Crystal	Symmetry	Method	Result	measured
Sc2(TeO3)3	P21/c, no. 14	DFT (r2SCAN)	theoretical density 4.82 g/cm^3; energy above the lowest-energy combination of other phases 7 meV per atom; cohesive energy per atom 4.97 eV atom⁻¹	-
Zn2NI	Pnma, no. 62	DFT (r2SCAN)	theoretical density 5.69 g/cm^3; energy above the lowest-energy combination of other phases -57 meV per atom; cohesive energy per atom 2.59 eV atom⁻¹	-
CaSnGeO5	C2/c, no. 15	DFT (r2SCAN)	theoretical density 5.03 g/cm^3; energy above the lowest-energy combination of other phases -16 meV per atom; cohesive energy per atom 5.23 eV atom⁻¹	-
Dy2MgTiO6	P21/c, no. 14	DFT-PBEsol	theoretical density 7.36 g/cm^3; energy above the lowest-energy combination of other phases -4 meV per atom	-
La3Os	Pnma, no. 62	DFT (r2SCAN)	theoretical density 8.03 g/cm^3; energy above the lowest-energy combination of other phases 22 meV per atom; cohesive energy per atom 5.14 eV atom⁻¹; electronic density of states at the Fermi level N(E_F) 1.11 per eV per atom	-
SmPd2Pt3	P6/mmm, no. 191	DFT (r2SCAN)	theoretical density 14.53 g/cm^3; energy above the lowest-energy combination of other phases -6 meV per atom; electronic density of states at the Fermi level N(E_F) 0.74 per eV per atom	-
KTa2Se4	Pm, no. 6	DFT-PBEsol	theoretical density 6.83 g/cm^3; energy above the lowest-energy combination of other phases 96 meV per atom; electronic density of states at the Fermi level N(E_F) 0.51 per eV per atom	-
Ca3Sb2O	Cmcm, no. 63	r2SCAN+rVV10	theoretical density 4.20 g/cm^3; energy above the lowest-energy combination of other phases 64 meV per atom; cohesive energy per atom 4.28 eV atom⁻¹; electronic density of states at the Fermi level N(E_F) 0.13 per eV per atom	-
TiCd	P4/nmm, no. 129	DFT-PBEsol	theoretical density 7.32 g/cm^3; energy above the lowest-energy combination of other phases -9 meV per atom; electronic density of states at the Fermi level N(E_F) 0.61 per eV per atom	-
Zn3O(SO4)2	P21/m, no. 11	DFT (r2SCAN)	theoretical density 3.89 g/cm^3; energy above the lowest-energy combination of other phases 5 meV per atom; cohesive energy per atom 4.10 eV atom⁻¹	-
La7Ni3	P63mc	DFT-PBEsol	theoretical density 7.12 g/cm^3; energy above the lowest-energy combination of other phases -12 meV per atom; electronic density of states at the Fermi level N(E_F) 1.04 per eV per atom	-
Pm6HgSe4	Cmcm, no. 63	r2SCAN+rVV10	theoretical density 7.59 g/cm^3; energy above the lowest-energy combination of other phases 11 meV per atom; electronic density of states at the Fermi level N(E_F) 0.52 per eV per atom	-
A15 V3As	Pm-3n	DFT (r2SCAN)	theoretical density 7.27 g/cm^3; energy above the lowest-energy combination of other phases -96 meV per atom; cohesive energy per atom 4.73 eV atom⁻¹; electronic density of states at the Fermi level N(E_F) 0.40 per eV per atom	-
Y2Fe2Si2C	C2/m, no. 12	DFT-PBEsol	theoretical density 5.68 g/cm^3; energy above the lowest-energy combination of other phases -79 meV per atom; electronic density of states at the Fermi level N(E_F) 0.46 per eV per atom	-
RbMn2S4	P2/m	DFT (r2SCAN)	theoretical density 3.25 g/cm^3; energy above the lowest-energy combination of other phases 25 meV per atom; cohesive energy per atom 3.72 eV atom⁻¹; electronic density of states at the Fermi level N(E_F) 0.46 per eV per atom	-
GeAs4Te7	P-3m1, no. 164	r2SCAN+D4	theoretical density 6.26 g/cm^3; energy above the lowest-energy combination of other phases 27 meV per atom	-
CuNbTe2	P63mc, no. 186	rev-vdW-DF2	theoretical density 7.38 g/cm^3; energy above the lowest-energy combination of other phases 108 meV per atom; electronic density of states at the Fermi level N(E_F) 0.06 per eV per atom	-
Nb3Al2N	P4132, no. 213	DFT (r2SCAN)	theoretical density 6.62 g/cm^3; energy above the lowest-energy combination of other phases -38 meV per atom; cohesive energy per atom 6.00 eV atom⁻¹; electronic density of states at the Fermi level N(E_F) 0.33 per eV per atom	density 6.61 g/cm³ (cubic, X-ray density from lattice parameter)
CuBeGaSe3	I-42d, no. 122	r2SCAN+rVV10	theoretical density 5.26 g/cm^3; energy above the lowest-energy combination of other phases 24 meV per atom; cohesive energy per atom 3.86 eV atom⁻¹	-
zinc-blende GaSb	F-43m	r2SCAN+rVV10	theoretical density 5.59 g/cm^3; energy above the lowest-energy combination of other phases -206 meV per atom; cohesive energy per atom 3.12 eV atom⁻¹	density 5.613 g/cm³ (zincblende), cohesive energy 584 kJ/mol (zincblende, 298 K, atomization enthalpy from thermochemical data)
BaPd2In3	Cmcm, no. 63	DFT (r2SCAN)	theoretical density 7.94 g/cm^3; energy above the lowest-energy combination of other phases 9 meV per atom; cohesive energy per atom 3.54 eV atom⁻¹; electronic density of states at the Fermi level N(E_F) 0.50 per eV per atom	-
MgCrVO4	Imma, no. 74	r2SCAN+U	theoretical density 4.31 g/cm^3; energy above the lowest-energy combination of other phases 5 meV per atom	-
NaAuO2	Cmcm	DFT (r2SCAN)	theoretical density 7.17 g/cm^3; energy above the lowest-energy combination of other phases 52 meV per atom; cohesive energy per atom 3.37 eV atom⁻¹	-
InSe2	C2/m, no. 12	r2SCAN+rVV10	theoretical density 5.78 g/cm^3; energy above the lowest-energy combination of other phases 49 meV per atom; cohesive energy per atom 3.20 eV atom⁻¹	-